First-principles data

[DFT (LDA)] monolayer GaInTe3 in the α-In2Se3 structure with atomic sequence Te–Ga–Te–In–Te from bottom to top, the polar form is the one with its fourfold metal below, in a form that is polar, but stacked as AbBaC, on the polar form's lattice (remark: not checked against measurements; the gap closes away from the polar form, so it's sensitive to the k-mesh): energy relative to the polar form = 17.03 meV per 5-atom cell
[ωB97M-V//r2SCAN+rVV10] (100) HfF4 surface, ligand transfer F* + SiI4 → I* + SiFI3, which hands I to a top Hf atom (originally bonded to 6 F), 1.52 nm² cell (remark: not checked against measurements): reactant adsorption energy before reaction (negative means binding) = -0.73 eV, energy of the adsorbed products relative to the separated reactants, before desorption = -0.78 eV, reaction energy with the surface in its lowest-energy configuration found, separated reactants to separated products = -0.19 eV